formula	symmetry	case	theory	remark	overall reaction energy per atom removed [eV]
solid AgCl	Fm-3m	etch reaction AgCl(s) + C2H6(g) → Ag(C2H5)(g) + HCl(g)	ωB97M-V//r²SCAN+rVV10	only r2SCAN+rVV10 has a lab check's verdict	4.10